DFT results

PBE0 gives SrBi2Nb2O9 in Cmc21 (remark: the highest polar mode's) an ω_TO(Γ) of 905 cm-1.

RPBE gives wolframite-type nickel tungstate (remark: the highest polar mode's) an ω_TO(Γ) of 791 cm-1.

revPBE predicts that vacancy-ordered double perovskite cesium tin(IV) iodide (remark: the highest polar mode's) has an ω_TO(Γ) of 145 cm-1.

GGA-PBE gives rhombohedral bismuth telluride (remark: the highest polar mode's) an ω_TO(Γ) of 129 cm-1.

HSE06+D3 gives Ba₂CuTeO₆ in No. 12 (remark: the highest polar mode's) an ω_TO(Γ) of 761 cm-1.

r2SCAN meta-GGA predicts that sodium trititanate in No. 11 (remark: the highest polar mode's) has an ω_TO(Γ) of 909 cm-1.

DFT-LDA gives lanthanum hafnate pyrochlore (remark: the highest polar mode's) an ω_TO(Γ) of 505 cm-1.

BEEF-vdW gives aluminum antimonide in No. 216 an ω_TO(Γ) of 303 cm-1. Measurements on AlSb (F-43m) find a zone-centre TO phonon of 318.8 cm⁻¹ (zincblende, 300 K, infrared reflection or Raman).

PBE+U predicts that cobalt titanate in No. 148 (remark: the highest polar mode's) has an ω_TO(Γ) of 653 cm-1.

GGA-PBE gives spinel ZnGa2O4 in Fd-3m (remark: the highest polar mode's) an ω_TO(Γ) of 516 cm-1.

PBE+D3 gives α-molybdenum trioxide (remark: D3 may have made this false; the highest polar mode's) an ω_TO(Γ) of 1025 cm-1.

LAK predicts that cubic zirconia in No. 225 has an ω_TO(Γ) of 223 cm-1. Measurements on it find a zone-centre TO phonon of 354 cm⁻¹ (fluorite).